With ωB97X-D3(BJ), we obtain for the reactant complex of the gas-phase abstraction YCl3 + SiCl3 → YCl2 + SiCl4 (doublet) a Y-Cl distance (bond that the reaction breaks) of 2.56 Å, a Y-Cl Mayer bond order (bond that the reaction breaks) of 0.66, a Si-Cl distance (bond that the reaction forms) of 2.58 Å and a Si-Cl Mayer bond order (bond that the reaction forms) of 0.45.

With ωB97X-D3(BJ), we obtain for the vapor-phase ligand metathesis of YCl3 with Zn(C2H5)2 giving Y(C2H5)Cl2 and Zn(C2H5)Cl a Y-Cl distance (reacting bond in the first reactant) of 2.43 Å, a Y-Cl Mayer bond order (reacting bond in the first reactant) of 1.02, a Hirshfeld charge on the Y in the first reactant of 0.87 e, a Zn-C distance (reacting bond in the second reactant) of 1.96 Å, a Zn-C Mayer bond order (reacting bond in the second reactant) of 0.97 and a Hirshfeld charge on the Zn in the second reactant of 0.48 e.